First-principles data

r²SCAN+rVV10 predicts that a surface Ru atom (bonded to 9 Ru, and to C and W of the adsorbate; level with the adsorbate-free surface's top heavy atom; one of 2 alike) beside the adsorbed product of the step W(CO)6 → W(CO)5* + CO* on bare Ru(0001) surface (surface coverage 0.99 nm⁻²) (remark: the product may have lower forms) has a smallest bonded Ru–Ru distance of 2.54 Å, an upper end of the Ru–Ru bond-length range of 2.82 Å, a surface–adsorbate Ru–C bond length of 2.58 Å and a surface–adsorbate Ru–W bond length of 2.65 Å.